Simulation summary

We ran r2SCAN+rVV10 on a short-circuited VN(001)/PbTiO₃(001)/VN(001) heterostructure with PbTiO₃ in the tetragonal P4mm phase (16 cation planes thick, ending in TiO2 below and PbO above, rock-salt VN strained to fit the film, abrupt single-domain model, polarized toward the top interface, planes counted from the interface that the polarization points away from) (remark: not checked against measurements; the electrode is strained by up to 5.3%) and found that its DOS(EF) of cation plane 13 is 0.24 per eV per cation, its DOS(EF) of cation plane 14 is 0.016 per eV per cation, its DOS(EF) of cation plane 15 is 0.51 per eV per cation and its DOS(EF) of cation plane 16 is 0.27 per eV per cation.